MnGa₁₂ in Im-3, Co atom occupying a Mn lattice site, 1/4 substitution by PBEsol (remark: doubtful: two programs disagree under PBEsol) => total spin magnetic moment of the cell 0.431 μB, largest on-site spin moment 1.886 μB
ordered Cs₀.₅Rb₀.₅MgSb in P4mm, neutral Mg vacancy defect, 24 atoms per supercell by LDA (remark: doubtful: the moment doesn't fit the electron count, so bands are partly filled on this k-mesh) => total spin magnetic moment of the cell 0.503 μB, largest on-site spin moment 0.046 μB
AgCuHgSiSe₄ in I-4, Bi atom occupying a Hg lattice site, 1/4 substitution by PBEsol (remark: doubtful) => total spin magnetic moment of the cell 0.335 μB, largest on-site spin moment 0.096 μB
Pt₅NiAs in Pmmm, Si atom occupying an As lattice site, 1/4 substitution by r2SCAN => total spin magnetic moment of the cell 0.000 μB